Simulation summary

(101)-oriented alpha-cristobalite SiO2 with 4.9 Q3 Si-OH surface sites per nm², band of the Si-O stretch of OH bonded to Si (mixed with the motion of the slab's own bonds; the highest in wavenumber of 3 such; one mode per cell) at the reacting site after the step O-H* + SiPh(OMe)3 → O-SiPh(OMe)2* + MeOH, 1.6 nm² cell / rev-vdW-DF2 (remark: the product may have lower forms) / average length of the stretching bonds: 1.620 Å